DFT results

When t-lanthanum orthovanadate (uniaxially strained by -2% along [100]) is calculated with SOGGA, the mean electron effective mass is 1.16 electron masses.

When TaLaMg2O6 (C2/m, #12) is calculated with HSE06 hybrid DFT, the mean electron effective mass is 0.58 electron masses.

We ran r2SCAN meta-GGA on Pb3Mg2S3Se2 (Imm2, #44) ((001) in-plane biaxial strain of +1%) and found that its mean electron effective mass is 0.29 electron masses.

When CsBaHgBi (F-43m) is calculated with TPSS, the mean electron effective mass is 0.17 electron masses.